With PBEsol on r2SCAN+rVV10 geometries, we obtain for an unsupported (001) nanosheet comprising 6 cationic layers of m-ZrO$_{2}$ (P21/c) (2×1 surface cell, unpassivated surfaces, 1 La_Zr and 1 F_O co-doping per 54 Å² supercell, dopants in the next-to-outermost cation layer) (remark: not checked against measurements) a solution energy of La taking up hexagonal La$_{2}$O$_{3}$ and HF and giving off monoclinic ZrO$_{2}$ and H$_{2}$O of -1.034 eV per La and a change in E$_{vac}$(dopant side) − E$_{vac}$(far side) due to doping of 0.32 eV.
Calculations on a free-standing (101) film of 6 cation layers cut from tetragonal (P42/nmc) HfO2 (indexed on a 3.6 × 3.6 × 5.2 Å cell, with 2 H2O taken up on each face, doped with 2 La for Hf and 1 O vacancy per 45 Å² cell, dopants in the outermost cation layer at the face with the lower vacuum level before doping) with r2SCAN+rVV10 (remark: not checked against measurements; includes the doped film's leaving its phase; includes a lasting rearrangement of the host) yield a ΔE$_{sol}$(La) (hex. La$_{2}$O$_{3}$ in, monoclinic HfO$_{2}$ out) of -0.757 eV per La.